Calculated properties

When the band of the Ru-C stretch of CH2 bonded to C and Ru (mixed with the skeletal bend at C bonded to three C and Ru; 2 modes per cell) at the reacting site after the step O-H* + Ru(EtCp)(dmpd) → O-Ru(dmpd)* + EtCpH (dmpd = 2,4-dimethylpentadienyl) on α-cristobalite SiO2(101) surface with 4.9 single silanol groups per nm² (cell covering 1.6 square nanometres) is calculated with r²SCAN+rVV10 (remark: the product may have lower forms), the mean length of the stretching bonds is 2.100 Å, the Cartesian force constant between the bond's two atoms (along the bond) is 7.6 eV/Å² and the share of the named motion in the band is 44 %.